First-principles data

## tetragonal Ti2N [P42/mnm, no. 136], vacancy-mediated Mo diffusion, occupying the Ti lattice site, associated with a missing Ti atom
DFT (r2SCAN) results
remark: not checked against measurements
solute-vacancy binding energy (positive if they attract): 0.23 eV

## amorphous 2:1:1 indium-gallium-zinc oxide, O atom (bonded to 2 In and 1 Ga; 2.68 Å from the defect) at interstitial H (charge -1; as H on metal; nearest metals Zn at 1.6 Å, In at 2.0 Å, In at 2.4 Å, Zn at 2.8 Å and Ga at 3.7 Å)
HSE06 on r2SCAN geometries results
remark: such values missed their lab check; a learned potential made the glass; usually not the lowest form at this charge; includes a lasting rearrangement of the glass
quadrupole coupling C_Q of ¹⁷O: 5.63 MHz

## C dangling bond (backed by three Si) with added SH near the interface of SiO2 on the polar faces of 4H-SiC, in the 4H-SiC, 0.9 Å away from interface 2 with SiO2, C face (000-1)
DFT (r2SCAN) results
remark: one site in one model; the site was built around H, so may be tight; a lower structure may be missing; not checked against measurements
passivation reaction energy (negative if exothermic) exchanging atoms with orthorhombic S8 and H2 molecules (Fermi level at mid-gap of 4H-SiC): -0.28 eV
passivation reaction energy (negative if exothermic) from H2S, releasing 1/2 H2 (Fermi level at mid-gap of 4H-SiC): 0.00 eV

## tetragonal AlTi [P4/mmm, no. 123], P bound to the Al vacancy, 8 Ti and 4 Al around P, counting Al vacancy formation relative to pure Al, P supplied by PH3 with loss of H2
PBEsol on rescaled r2SCAN geometries results
remark: not checked against measurements; run without spin, though r2SCAN would give the crystal moments
solution energy (without zero-point energy): -0.79 eV
solution energy (with zero-point energy from r2SCAN): -0.99 eV

## 3C-SiC, Y_C defect, 1×10²⁰ cm⁻³ defects in the +3 charge state, Y displaced from the lattice site on relaxation, without phonon–carrier scattering
PBEsol (partly with r2SCAN force constants) + T-matrix and Boltzmann transport results
remark: the same calculation in r2SCAN missed its lab check on dopants that give free carriers; the defect's scattering is probably a little low; may not be converged in the phonon mesh; from a small supercell, whose images affect the defect strongly
reduction of the lattice thermal conductivity at 300 K: 72 %
added thermal resistivity at 300 K: 5.3 m K/kW

## HfZrO4 [Pc], W on Hf's site next to a vacancy of Hf, an ordered alloy, in its lowest form at each charge
hybrid DFT (HSE06) results
remark: the supercell may bias an open shell's anisotropy; not checked against measurements
slope of the formation energy with tensile biaxial strain in the (001) plane (charge -3, Fermi level at the valence band top): -48 meV/%
slope of the formation energy with tensile strain under uniaxial stress along [100] (charge -3, Fermi level at the valence band top): 39 meV/%

## amorphous Al2O3 surface with an OH density of 7.2 nm⁻², reaction O-H* + Mo(NMe2)4 → O-Mo(NMe2)3* + HNMe2 (Mo(NMe2)4 = tetrakis(dimethylamido)molybdenum) at a full inhibitor layer of acetylacetone (enol) (bound by Hacac + OH* → C5H7O2* + H2O; 3.6 per nm²), 1.11 nm² supercell
r2SCAN+rVV10 results
remark: not checked against measurements; a surface atom is drawn up, over an unknown barrier; one patch of a glass that a learned potential made; the slab has a lower form
reaction energy (from the separated reactants to the adsorbed products): 1.24 eV
reaction energy (from the separated reactants to the separated products): 0.37 eV

## monoclinic ZnGaInO4 [P2/m, no. 10], Si_Ga–Zn_Ga pair, Ga and Zn ordered in rows, charge 0, atom: O with 1 Si at 1.64 Å and 2 Zn at 2.03 to 2.13 Å, 1.6 Å from the defect
r2SCAN ΔSCF results
remark: such values missed their lab check
core-level O 1s binding-energy shift (relative to the same site in the perfect crystal): 0.26 eV
core-level O 1s binding-energy shift (relative to the mean over O's sites in the perfect crystal): 0.53 eV
initial-state part of the O 1s shift (relative to the same site in the perfect crystal): -0.08 eV
final-state (screening) part of the O 1s shift (relative to the same site in the perfect crystal): 0.34 eV

## reaction Si(NH2)4(g) + e⁻ → Si(NH2)3⁺(g) + NH2⁻(g) + e⁻
PBE0-D3(BJ)//ωB97X-D3(BJ) results
remark: not checked against measurements
thermochemical threshold energy at 0 K: 9.52 eV

## adsorbate-free (111) surface of CoSi2 with Si/Co/Si as its top three atomic layers, surface Co atom (bonded to 7 Si, and to Al of the adsorbate; 0.6 Å below the adsorbate-free surface's top heavy atom) beside reacted AlMe2(OiPr) (split into C4H10AlO (on Co and Si) and CH3 (on Si)), 0.91 nm⁻² coverage
r2SCAN+rVV10 results
remark: other products may be lower
shortest bond length Co-Si: 2.27 Å
longest bond length Co-Si: 2.32 Å
bond length Co-Al (to the adsorbate): 2.33 Å

## tetragonal (P42/nmc) Hf0.5Zr0.5O2 with uncompensated O vacancies on 3.12% of the O sites, in-plane lattice fixed to the polar phase's (111) plane at +2% biaxial strain, most stable orientation of this phase, one Hf16Zr16O62 special quasirandom structure
DFT (r2SCAN) results
remark: not checked against measurements; the tetragonal cell is distorted, and is tetragonal only on average
shortest edge of the pseudocubic cell: 5.098 Å
middle edge of the pseudocubic cell: 5.109 Å
longest edge of the pseudocubic cell: 5.238 Å

## amorphous 2:2:1 indium-gallium-zinc oxide, Ga atom (bonded to 4 O; 2.77 Å from the defect) at interstitial H (charge +1; as a hydroxyl; nearest metals Zn at 2.5 Å, Zn at 2.7 Å, Ga at 2.8 Å, In at 2.8 Å and In at 2.9 Å)
HSE06 on r2SCAN geometries results
remark: such values missed their lab check; a learned potential made the glass
quadrupole coupling C_Q of ⁷¹Ga: 18.5 MHz

## perovskite SrTiO3 with 1 Mg substituting for Ti and 1 O vacancy per 4 formula units, most favorable arrangement found, cell and ions relaxed, space group Pm, pseudo-cubic axes with a ≤ b ≤ c, monodomain fixed-strain response at 0 K
r2SCAN+rVV10 with PBEsol's Born charges and ε∞ results
remark: this method missed its lab check; a very soft mode makes the permittivity uncertain along one axis; the cell is polar, so this may be a frozen ferroelectric's response; omits the quantum motion that keeps real SrTiO3 non-polar
lowest principal static permittivity: 66.3
middle principal static permittivity: 80.9
highest principal static permittivity: 291

## bare, unpassivated (001) surface of the C54 polymorph of TiSi2, F atom (in F4W; bonded to W; one of 2 alike) of reacted WF6 (split into F4W (on Si and Ti), F (on Si and Ti) and F (on Ti)), 0.64 nm⁻² coverage
PBEsol ΔSCF on r2SCAN+rVV10 geometries results
remark: not checked against measurements; the thin slab distorts; the surface is metastable, as it has a lower form; other products may be lower
core-level F 1s binding-energy shift (relative to F bonded to W in gaseous WF6, after adding the adsorbate-free surface's work function): -4.90 eV

## Si36N22C28H54 model of a-SiCN:H at 39 at% H, reaction Si-N + H2S → Si-SH + H-N of one molecule with one Si-N bond, for one 1.71 Å bond chosen for a low-energy transition state, attacked Si bonded to 4 N, leaving N bonded to 1 H and 2 Si at 112° and 127° to that bond
PBE0-D3(BJ) on r2SCAN+rVV10 geometries results
remark: the glass is a bond-switching model
calculated gap of the cell at Γ (before the molecule comes): 5.46 eV
calculated gap of the cell at Γ (with the molecule beside it, before it reacts): 5.50 eV

## gas-phase dissociative electron attachment e⁻ + Hf(MeCp)(NMe2)2 → Hf(MeCp)(NMe2) + NMe2⁻
r2SCAN-D4//ωB97X-D3(BJ) results
remark: not checked against measurements; a ground state's spin is unsure
thermochemical threshold energy at 0 K: 3.50 eV

## reaction C2H5* + O* → CH3CH* + OH* on the Ir(111) surface
rev-vdW-DF2 results
remark: not checked against measurements
reaction energy (each species adsorbed separately): 0.10 eV

## gas-phase reaction Hf(MeCp)(NH2)3 → Hf(MeCp)(NH2)2 + NH2
PBE0-D3(BJ) results
Hf-N distance to the leaving ligand in the reactant: 2.040 Å
total Wiberg-Mayer bond order to the leaving ligand: 1.03
relaxed force constant of the bond that breaks: 301 N/m
Bader charge on the leaving ligand in the reactant: -0.62 e
electronic dissociation energy to unrelaxed fragments: 451 kJ/mol

## amorphous 1:3:2 indium-gallium-zinc oxide, O atom (bonded to 2 Ga and 1 Zn at 1.84 to 2.03 Å), sample 5, generated by quenching, no defect introduced
HSE06 on r2SCAN geometries results
remark: such values missed their lab check; a learned potential made the glass
quadrupole coupling C_Q of ¹⁷O: 3.86 MHz

## H4P2O7 in water, singlet, closed by a hydrogen bond from an acidic OH to another of its oxygens, protonated at phosphoryl O ×4; ligand, in any protonation state: pyrophosphate
ωB97M-V/SMD//B3LYP-D4 with no outer waters results
intrinsic atomic orbital charge on the most negative donor atom: -1.05 e
intrinsic atomic orbital charge on the most positive H: 0.456 e

## cyclo[CH(CH3)CH2CH2CH2CH2] adsorbed on Sc/Si-terminated ScSi(010) (axes c < a < b)
r2SCAN+rVV10//rev-vdW-DF2 results
remark: the same calculation in rev-vdW-DF2 missed its lab check on binding energies
harmonic free energy of adsorption at 10 Pa (200 °C): 0.58 eV
harmonic free energy of adsorption at 10 Pa (300 °C): 0.84 eV
harmonic free energy of adsorption at 10 Pa (400 °C): 1.10 eV

## amorphous oxide of In and Ga in the atomic ratio 1:2, Ga atom (with a share of the trapped electrons; neighbours O at 1.88, 1.97, 1.98 and 1.99 Å; nearest metal Ga at 2.72 Å; 1.74 Å from the defect) at an O vacancy (charge 0; the missing O was bonded to 1 In and 2 Ga; nearest metals Ga at 1.6 Å, Ga at 1.7 Å, In at 2.2 Å, In at 3.3 Å and Ga at 3.5 Å)
DFT (r2SCAN) results
remark: not checked against measurements; a learned potential made the glass; with the core hole its sign may differ
initial-state Ga 1s binding-energy shift (relative to its element's mean in the defect-free film): 0.34 eV
initial-state Ga 1s binding-energy shift (relative to the same atom without the defect): 0.23 eV

## amorphous SiO2 surface with an OH density of 4.1 nm⁻², reaction [C4H7O2]* + Ru(tmm)(CO)3 → [C4H7O2]Ru(tmm)(CO)2* + CO (Ru(tmm)(CO)3 = tricarbonyl(trimethylenemethane)ruthenium) at a full inhibitor layer of butanoic acid (bound by nPrCOOH + OH* → C4H7O2* + H2O; 3.4 per nm²), A = 1.45 nm², P = 10 Pa
transition-state theory on ωB97M-V//r2SCAN+rVV10 results
remark: not checked against measurements; an unconfirmed saddle; one patch of a glass that a learned potential made; the slab has a lower form; with estimated vibrations
log10 of the net rate per site in s⁻¹, ignoring competing reactions (150 °C): -15.2
log10 of the net rate per site in s⁻¹, ignoring competing reactions (250 °C): -12.6
log10 of the net rate per site in s⁻¹, ignoring competing reactions (350 °C): -10.9

## an isolated pair of neutral Br and Kr atoms, lowest electronic state found, positive if the Kr end is positive
scalar-relativistic r2SCAN results
dipole moment (0.7 Å apart): 0.67 D
dipole moment (0.8 Å apart): 0.72 D
dipole moment (0.9 Å apart): 0.77 D
dipole moment (1 Å apart): 0.81 D
dipole moment (1.1 Å apart): -0.05 D
dipole moment (1.2 Å apart): 0.06 D

## wurtzite AlN with B on 12.5% of the cation sites, stress-free, one quasi-random Al42B6N48 cell
DFT (LDA) results
remark: the same calculation in r2SCAN+rVV10 missed its lab check
electromechanical coupling kt²: 6.0 %

## AlMe3 adsorbed on InP(100)-(2×2), ending in P dimers with one H each, coverage 0.72 per nm², reacted: split into AlC2H6 (on P) and CH3 (on P), 1 Al-C bond opened
rev-vdW-DF2//r2SCAN+rVV10 results
remark: not checked against measurements; counts from the monomer, though the vapour can be largely dimers; other products may be lower
reactive adsorption energy from the gas (negative if exothermic): -1.91 eV

## the intermediate in the aqueous oxidation of the Ge-Ge bond of GeH2F-GeH3 (a cluster model of germanium) by H2O2, 3 further explicit waters, etchant at 1 mol/L, multistep oxidation; at this point: adduct
ωB97M-V/SMD//B3LYP-D4 results
Ge-Ge Wiberg bond order (bond to the leaving group): 0.95
intrinsic atomic orbital charge on the central Ge: 0.70 e
intrinsic atomic orbital charge on the leaving Ge: 0.24 e
Ge-O Wiberg bond order (new bond): 0.45

## otherwise H-terminated Si(110), band of the rock of SiH3 bonded to Ge (2 modes per cell) at the reacting site after the step SiH4(g) → SiH3* + H* (at two bonded surface atoms (bare Ge and bare Ge)), cell area 1.3 nm²
DFT-PBEsol results
remark: not checked against measurements; the product may have lower forms; rough, from few k-points
infrared intensity (per cell, summed over both in-plane directions): 5.9 km/mol

## bare anatase TiO2(101), ordered monolayer of the sulfonic acid C18H38O3S (R-SO3H → RSO3* + H*, R = octadecyl, H* on a surface anion)
optB88-vdW on rev-vdW-DF2 geometries results
remark: this kind of calculation missed its lab check
packing density with the lowest energy per molecule (out of 2.58, 3.45 and 5.17): 2.58 molecules/nm²

## bare Ta(110), ordered monolayer of the phosphonic acid C12H27O3P (R-PO(OH)2 → RPO3H* + ½ H2, R = dodecyl), 3.72 molecules per nm², 2 per cell
rev-vdW-DF2 results
remark: this kind of calculation missed its lab check; such changes were mostly too negative
change in work function on coating: -2.73 eV

## cubic MgO [Fm-3m, no. 225], sheared along [11-2] on (111), cell otherwise free to relax
DFT-PBEsol results
remark: the same calculation in r2SCAN missed its lab check; in r2SCAN an instability sets in before the peak
ideal shear strength (first peak of the true stress): 28.0 GPa

## NiSi(010) (clean surface, Pnma indexing, b = shortest axis), C atom (in C8H13Pt; bonded to 3 C and Pt) of reacted Pt(MeCp)Me3 (split into C8H13Pt (on Si) and CH3 (on Si)), 0.89 nm⁻² coverage
r2SCAN+rVV10 results
remark: the thin slab distorts; the surface is metastable, as it has a lower form; other products may be lower
shortest bond length C-C: 1.42 Å
longest bond length C-C: 1.49 Å
bond length C-Pt: 2.42 Å
height above the adsorbate-free surface's top heavy atom: 4.2 Å